Within DD-PBE0 on HSE06 geometries, Ga on Si's site next to Sn on Si's site in diamond cubic Si (Fd-3m) (charge 0, spin 1/2, about C3v symmetry, nucleus: Si with 4 Si at 2.35 to 2.36 Å, 7.74 Å from the atom with the most spin, mean of 3 alike) (remark: probably depends on the cell's size; the isotropic part lacks core polarization) is found to have an A$_{iso}$(²⁹Si) of -2.37 MHz and a silicon-29 dipolar hyperfine coupling constant (A∥ − A$_{iso}$)/2 of -1.67 MHz.
Within hybrid DFT (HSE06), a nearest-neighbor Al$_\text{Si}$–O$_\text{i}$ pair in beta-silicon nitride (charge +1, spin 1, about C1 symmetry, nucleus: Si with 4 N at 1.72 to 1.74 Å, 3.49 Å from the atom with the most spin) (remark: the isotropic part lacks core polarization) is found to have an A$_{iso}$(²⁹Si) of 10.7 MHz and a silicon-29 dipolar hyperfine coupling constant (A∥ − A$_{iso}$)/2 of 0.20 MHz.